DFT results

crystal  symmetry  case  measured  theory  result
CuNaTe  Pnma, No. 62  -  -  HSEsol  net moment 0.00 μB per atom
CoO(OH)  P63mc  -  CoO(OH) (R-3m): density 4.72 g/cm³  r²SCAN+rVV10  density 5.02 g/cm³; cohesive energy 4.54 eV/atom
InErBa2Se3S2  Cmc21, No. 36  -  -  GGA-PBE  volume 29.2 Å³ per atom
CdClF  P31m, No. 157  -  -  r²SCAN  density 4.93 g/cm³; cohesive energy 2.93 eV/atom
BaSrNp2O6  Cmmm  -  -  r²SCAN  theoretical least direct gap 1.35 eV
TaInN2  I-42d, No. 122  -  -  r²SCAN  net moment 0.00 μB per atom
Ba3Al2O5Cl2  I4/mmm  -  -  r²SCAN  energy of formation -3.04 eV per atom
ReNbO5Cl2  Cm, No. 8  -  -  r²SCAN+rVV10  net moment 0.00 μB per atom
FeTaB  P-62m, No. 189  treated as non-magnetic  -  GGA-PBE  bulk modulus 291 GPa
AlPt2Ca5  I4/mcm, No. 140  -  -  r²SCAN  energy of formation -0.53 eV per atom
MgCdN12  I-4, No. 82  -  -  DD-r²SCANH with spin-orbit coupling  theoretical band gap 9.34 eV
MnCuSeI  Pmm2, No. 25  -  -  HSE  theoretical least direct gap 2.68 eV
Os2NaP2  I4/mmm, No. 139  compare: mixture  -  LDA against the same mixture  energy in LDA above the mixture of its competing phases 38 meV per atom
CrMnLiF6  P321, No. 150  -  -  r²SCAN+U  energy of formation -3.08 eV per atom
BeCsCl3  Pnma, No. 62  -  -  the learned potential PET-MAD  height above the crystal of the lowest other structure found, as a learned potential alone relaxes both -9 meV per atom
WHgO4  C2/c, No. 15  -  density 9.212 g/cm³ (monoclinic)  r²SCAN  density 9.07 g/cm³; energy above competing phases -29 meV/atom; cohesive energy 5.00 eV/atom
Bi4BrCl3  Cm, No. 8  -  -  r²SCAN+rVV10  theoretical band gap 0.77 eV
Bi2SeSF2  P4/nmm, No. 129  -  -  DD-r²SCANH with spin-orbit coupling  theoretical band gap 1.37 eV
AlFe2Cu3O6  C2/m, No. 12  -  -  r²SCAN  density 5.43 g/cm³; energy above competing phases 26 meV/atom; cohesive energy 5.04 eV/atom
MoTiB4  P6/mmm, No. 191  -  -  r²SCAN  density 6.03 g/cm³; energy above competing phases 71 meV/atom; cohesive energy 6.56 eV/atom; states at Fermi level 0.36 per eV per atom
Mn3NiAc4O12  P4/m, No. 83  -  -  r²SCAN+U  energy of formation -2.93 eV per atom
ReNbF8  Cmmm, No. 65  -  -  r²SCAN  net moment 0.00 μB per atom
MnAgO4  Cmcm, No. 63  -  -  DD-r²SCANH with spin-orbit coupling  theoretical band gap 0.92 eV
FeCuS2  P1, No. 1  -  FeCuS2 (tetragonal, I-42d): density 4.2 g/cm³ (298 K)  r²SCAN  density 4.22 g/cm³; energy above competing phases 29 meV/atom; cohesive energy 4.13 eV/atom; states at Fermi level 0.19 per eV per atom
SnSb3  R-3m, No. 166  -  -  r²SCAN  theoretical band gap 0.00 eV
GdRbCs2I6  R3, No. 146  -  -  GGA-PBE  theoretical band gap 1.66 eV
VLiOF  P4/mmm, No. 123  double counting: following, kelvin: 600  -  PBEsol+DMFT at 600 K, paramagnetic  paramagnet's gap by DMFT 2.9 eV; paramagnet's largest lasting local moment along one axis by DMFT 2.9 μB; largest instantaneous local moment along one axis by DMFT 2.98 μB
GaBr3  I222  -  -  r²SCAN+D4  lattice energy 137.5 kJ/mol
AlCrGe  Fdd2, No. 43  -  AlCrGe (TiSi2 type, orthorhombic, Fddd): saturation moment per atom 0.138 μB (5 K, Arrott plot)  r²SCAN  largest atomic moment 2.71 μB; magnetisation 0.00 T; size of the spin polarisation at Fermi level 0.0 %; lead of parallel spins over the best other order -65 meV per magnetic atom
Ti2AcNaO6  Fm-3m, No. 225  -  -  r²SCAN  density 6.16 g/cm³; energy above competing phases -1 meV/atom; cohesive energy 6.42 eV/atom
Mn6Sr2BaN6  R-3, No. 148  -  -  r²SCAN+rVV10  energy of formation -0.67 eV per atom
CrLaOSe2  C2/m, No. 12  -  -  r²SCAN  volume 19.2 Å³ per atom